{"formula": "reaction Mo(CH3NCH2)(N(CH3)2)3* → Mo(N(CH3)2)3* + CH3NCH2* on Mo(111)", "xc": "rev-vdW-DF2", "length of the breaking Mo-N bond in the transition state [Å]": 2.69, "TS imaginary mode frequency with a frozen slab (absolute value) [cm^-1]": 87, "net Bader charge of the adsorbate at the transition state [e]": -1.27, "zero-point energy correction to the forward activation energy [eV]": -0.01}